With r²SCAN, we obtain for vacant O site near the boundary between non-crystalline HfO2 and non-crystalline In2O3 (0.6 Å into the amorphous In2O3 from interface 1) (remark: one site in one model; one charge is only metastable; the glass itself may hold the carrier; the same calculation in HSE06 missed its lab check) an ε(+1/0) − E_VBM, a-In2O3 of 1.18 eV.